First-principles data

Calculations on a sheet of NbMoSe2Te2 (+3% biaxial strain in its plane) with DFT-PBEsol (remark: doubtful) yield a work function of 4.9 eV.
Calculations on an ultrathin sheet of TiSe2 (titanium diselenide) (fixed TiS2 cell) with DFT-PBE yield a work function of 5.2 eV.
Calculations on a sheet of CoCrS2Br2 with DFT-PBEsol (remark: doubtful) yield a work function of 5.7 eV.
Calculations on an ultrathin sheet of HgSnTeSe (uniaxial strain of +1.5% in the sheet plane, transverse to the shortest primitive vector, no Poisson relaxation) with DFT-PBE (remark: doubtful) yield a work function of 4.7 eV.
With DFT-PBE, we obtain for an ultrathin sheet of ordered CdTe0.75Se0.25 a work function of 4.8 eV.
Calculations on an ultrathin sheet of PtTaS3Se (in-plane ε_xx = ε_yy = +2%) with DFT-r2SCAN yield a work function of 5.0 eV.
With DFT-r2SCAN, we obtain for an ultrathin sheet of CoFeO4 a work function of 7.6 eV.
With optB88-vdW, we obtain for a sheet of TaSe2 a work function of 5.5 eV.
Calculations on a sheet of WSSe with DFT-PBE (remark: doubtful) yield a work function of 4.9 eV.
Calculations on a sheet of FeBr2 with DFT-PBE yield a work function of 5.2 eV.
Calculations on a sheet of FeI2 (+2% biaxial strain in its plane) with DFT-r2SCAN (remark: not the ground state) yield a work function of 5.2 eV.
With DFT-PBEsol, we obtain for an ultrathin sheet of Ge2WCrTe6 a work function of 4.6 eV.